AuCu<sub>2</sub>Zr [Fm-3m] | DFT-PBE | bulk elastic modulus: 142 GPa
C15 Co<sub>2</sub>Ti [Fd-3m] | DFT-r2SCAN | DOS at the Fermi level: 1.398 states/eV per atom
delafossite AlCuO<sub>2</sub> [R-3m], biaxially strained by -1.6% in the (0001) plane | DFT-PBEsol | a: 2.805 Å | lattice constant c: 17.01 Å | density: 5.264 g/cm3 | avg. NN distance r<sub>NN</sub>: 1.866 Å | shortest Al–neighbor distance in the first coordination shell: 1.892 Å | longest Al bond length in the first coordination shell: 1.892 Å [lab value: unstrained AlCuO2 (delafossite, R-3m): a = 2.86 Å, density 5.06 g/cm³]
Pb2Nb2O7 [Fd-3m], -2.4% biaxial strain in the (001) plane, other dimensions held | HSE06@PBE | calculated energy gap: 2.4 eV
CrCuNa<sub>6</sub>F<sub>12</sub> [R-3] | PBE+U | cell volume per atom: 14 A^3/atom
VZr<sub>2</sub>CN<sub>2</sub> [P3m1] | PET-OMAD-S (machine-learned potential) | formation energy per atom: -1.4 eV/atom
WS<sub>3</sub> [P4/ncc] | DFT-PBEsol | formation energy per atom: -0.3 eV/atom
AlGaPN [Pmm2] | DFT (LDA) (remark: without LO-TO splitting) | top zone-centre optical mode: 592 cm^-1
B<sub>4</sub>N<sub>3</sub>Sb [Imm2] | PBE+D3(BJ) | density: 3.220 g/cm3 | avg. NN distance r<sub>NN</sub>: 1.493 Å | a: 2.654 Å | lattice constant b: 12.91 Å | lattice constant c: 6.233 Å | average of the 3 shortest interatomic distances from the Sb site: 2.289 Å
VMnO<sub>4</sub> [Cmmm] | DFT-PBE (remark: doubtful: it includes the strain energy of another functional's geometry) | formation energy per atom: -2.1 eV/atom
Mo3Al5 [P4/mmm], +3% shear strain between [110] and [001] | MACE-MPA-0 (machine-learned potential) | elastic strain energy: 3.012 meV/atom | shear stress: 2.130 GPa
Cs<sub>2</sub>Te<sub>3</sub> [Cmc2<sub>1</sub>] | DFT-PBEsol | hole conductivity effective mass (directional harmonic mean): 0.551 m0